Calculated properties

Within ωB97M-V//ωB97X-D3(BJ), the gas-phase dissociative ionization e⁻ + Rh(hfac)(CO)2 → Rh(hfac)(CO) + CO⁺ + 2 e⁻ (hfac: hexafluoroacetylacetonato) (remark: not checked against measurements) is found to have a thermochemical threshold energy at 0 K of 16.25 eV.

the reaction Rh(acac)(CO)2* + O* → Rh(CO)2* + CH3C(O)2CHC(CH3)O* on Rh(111) precovered with 5.1 O per nm² (1.57 nm² cell, acac: acetylacetonate) was studied in harmonic transition-state theory on rev-vdW-DF2 (remark: this method missed its lab check on clean surfaces' barriers; the barrier may be too low, as DFT didn't follow the whole path; DFT didn't follow the whole path; may be too fast, as any rise to the separated fragments isn't counted), where its log10 of the forward rate constant in s⁻¹ (200 °C, per site at unit coverages) equals -4.4, its log10 of the forward rate constant in s⁻¹ (300 °C, per site at unit coverages) equals -1.3 and its log10 of the forward rate constant in s⁻¹ (400 °C, per site at unit coverages) equals 0.9.